Simulation summary

crystal; system; theory; dNN(Ru–F) at q = +4 [Å]; dNN(Ru–F) at q = +3 [Å]; dNN(Ru–F) at q = +2 [Å]; dNN(Ru–F) at q = +1 [Å]; dNN(Ru–F) at q = 0 [Å]; dNN(Ru–F) at q = -2 [Å]
fluorite CaF2; Ru_{i} center; DFT-r2SCAN; 2.04; 2.05; 2.11; 2.36; 2.40; 2.15